First-principles data

When tetragonal CuFeN$_{6}$OC$_{5}$ (I4mm) is calculated with r²SCAN, the separation of the two highest valence bands in the VBM spin channel is 0.26 eV.
We ran r2SCAN shifted to the HSE06 gap on orthorhombic AgSeH (Ama2) and found that its calculated optical absorption onset relative to E$_{g}$ is 0.03 eV, its direct-transition absorption onset at α = 10 × 10⁴ cm⁻¹ is 2.79 eV, its coefficient of direct absorption for 589 nm light is 2.9 per μm and its ideal PCE at 0.5 μm absorber thickness (direct transitions only) is 30.3 %.
We ran r2SCAN+rVV10 on orthorhombic BaSbAs (Amm2) and found that its abs. cross section per particle volume (small sphere in water, 400–700 nm) is 20 μm²/μm³ and its abs. cross section per particle volume (small sphere in water, 700–1350 nm) is 4.3 μm²/μm³.
When tetragonal Rh$_{2}$Sr$_{3}$O$_{7}$ (I4/mmm) is calculated with r²SCAN, the reflectivity at 450 nm is 24 %, the reflectivity at 550 nm is 27 %, the reflectivity at 633 nm is 25 % and the reflectivity at 650 nm is 23 %.